the reaction Co(acac)* + H* → Co* + Hacac* on Si-terminated CoSi2(111), Hacac: acetylacetone (enol), acac: acetylacetonate by rev-vdW-DF2 (remark: this method missed its lab check) => activation energy E$_a$ (reference: reactants adsorbed separately) 1.09 eV
monoclinic HfO2 [P21/c], F on O's site next to a vacancy of O, in its lowest form at each charge by DD-r2SCAN (remark: its two charges lie on unlike sites or axes; not checked against measurements) => (+1/0) defect level above the top of the valence band 5.49 eV, pressure dependence of the (+1/0) level above E$_V$, d(E$_T$ − E$_V$)/dP 10 meV/GPa, pressure coefficient of the (+1/0) transition level relative to the conduction band, as depth below the CBM -2 meV/GPa
4H-SiC(0001) with a monolayer of F (one on each outermost Si atom), etch step (*C)3SiF + H(g) → (*C)2SiHF + *C• (H• breaking the Si-C back bond, from the Si side), 0.98 nm² slab model by r2SCAN+rVV10 (remark: on the hexagonally stacked one of this polytype's two terraces) => shift in the cell's outward dipole moment in the adsorbed-product state, referenced to the surface before the step 0.05 e Å
NaCl-type MgO with 2 Be substituted for Mg per 16 formula units, one quasi-random cell, (001) film at -2% biaxial strain, space group P1, pseudocubic axes a ≤ b, single domain at 0 K and fixed strain by r2SCAN+rVV10 with PBEsol's Born charges and ε∞ (remark: not checked against measurements; r2SCAN+rVV10 misses the rise in permittivity seen in real (Be,Mg)O films) => out-of-plane ε$_r$ between E = −1 and +1 MV/cm 11.2, out-of-plane polarization change ΔP$_⊥$ under a field of 1 MV/cm applied in the stiffer sense 0.90 μC/cm2, electrostatic energy density stored at 1 MV/cm in the dielectrically stiffer direction along the film normal 0.45 J/cm³
H-terminated Si(111) (one H per surface Si atom), ordered monolayer of the alkyne C14H26 (Si-H* + R-C≡CH → Si-CH=CHR*, R = dodecyl), grafting density 5.21 molecules/nm², 2 per simulation cell by r2SCAN+rVV10 on rev-vdW-DF2 geometries (remark: this kind of calculation missed its lab check; such changes were mostly too negative) => vacuum level shift ΔE$_{vac}$ on coating, excluding band bending -1.17 eV
CH$_3$C(O)NC(ads) → CH$_2$C(O)NC(ads) + H(ads) on the Ru(10$\bar{1}$5) surface by rev-vdW-DF2 => TS C···H distance (bond cleavage) 1.55 angstrom, rigid-slab imaginary frequency at the first-order saddle point, given as a positive number 916 1/cm, net atomic Bader charges summed over the adsorbate in the transition state -1.08 e, zero-point energy correction to the forward activation energy -0.16 eV
gas-phase dissociative ionization e⁻ + SiPhF2 → SiPhF + F⁺ + 2 e⁻ by PBE0-D3(BJ)//ωB97X-D3(BJ) (remark: not checked against measurements) => thermochemical threshold at 0 K 22.49 eV
diamond-cubic Ge [Fd-3m], N on Ge's site, charge -1 by DFT-r2SCAN (remark: sensitive to a small gap between the defect's levels) => diagonal element of the isotropic on-site force-constant matrix of N 6.1 eV/Å²
free pair of neutral titanium and iridium atoms, collision: head-on, energy: CM frame, electronic state: lowest found by scalar-relativistic MP2 (remark: not checked against measurements; lacks spin-orbit coupling, which matters here) => distance of closest approach at 100 eV 1.047 angstrom
Ti(CH3C(CH2)CH3)Br3 adsorbed on Al-terminated γ-TiAl(110) by rev-vdW-DF2 (remark: this method missed its lab check; some starts fell apart, so it may be short-lived) => formation energy referenced to solid Ti and gas-phase HBr, CH$_4$ and H$_2$ -2.71 eV
reduced-density amorphous InGaZnO$_4$ (ρ = 4.75 g cm⁻³), O atom (bonded to 1 In, 1 Ga and 1 Zn; 3.76 Å from the defect) at an O vacancy holding one H (charge -1; as H on metal; the missing O was bonded to 3 In; nearest metals In at 2.0 Å, In at 2.6 Å, In at 2.9 Å, Zn at 3.1 Å and In at 3.6 Å) by DFT-r2SCAN (remark: not checked against measurements; a learned potential made the glass; metals trap two of the electrons, and in HSE06 such forms are almost never as stable as charge +1; without the cell's charged background, about 0.2 eV higher per unit of positive charge; with the core hole its sign may differ) => O 1s binding energy shift in the initial-state approximation, relative to the O mean in the pristine film 0.44 eV, initial-state O 1s core-level binding energy shift relative to the same atom in the defect-free structure 0.10 eV
reaction TaCp(CO)4* → TaCp(CO)3* + CO* on Si-terminated TaSi2(10-12) by rev-vdW-DF2 (remark: this method missed its lab check; the surface itself rearranges; no saddle, and the path may rise further) => E$_{max}$(proposed path) − E(adsorbed reactant) 0.21 eV
polar orthorhombic (Pca21) HfO2 with Ce on 6.25% of the cation sites, clamped to the polar phase's (001) plane at -2% biaxial strain, in its own lowest orientation, one quasi-random Hf30Ce2O64 cell by DFT-r2SCAN (remark: not checked against measurements) => shortest pseudocubic lattice parameter 4.957 angstrom, second-longest pseudocubic lattice parameter 5.163 angstrom, length of the longest pseudocubic cell edge 5.288 angstrom
W(110) (clean surface), C atom (in C2H4O; bonded to 3 H and C, and to W of the surface) of reacted acetic acid (split into C2H4O (on W) and O (on W)), surface concentration Γ = 0.88 nm⁻² by PBEsol ΔSCF on r2SCAN+rVV10 geometries (remark: not checked against measurements; other products may be lower) => C 1s XPS chemical shift vs. C bonded to 3 H and C in AcOH vapor with the adsorbate-free substrate's work function added -1.77 eV
gaseous CrCl3⁺, cation of: chromium trichloride by ωB97M-V//ωB97X-D3(BJ) => spin multiplicity of the lowest electronic state 3
cubic boron nitride, Ni interstitial, defect charge +2, spin magnetic moment 2 μ$_B$ by DFT-r2SCAN (remark: rough, as a distortion around the defect is nearly unstable) => diagonal element of the isotropic on-site force-constant matrix of Ni 42.9 eV/Å²